Simulation summary

1. orthorhombic N1 O3 Sr2 Ta1 (Immm, orthorhombic), +3% biaxial strain parallel to (001): HSE06 calculated band-gap energy 1.79 eV
2. tetragonal Ni1 Pt1 Ru2 Si2 (P4/mmm, tetragonal): r²SCAN formation energy from the elements -0.33 eV atom⁻¹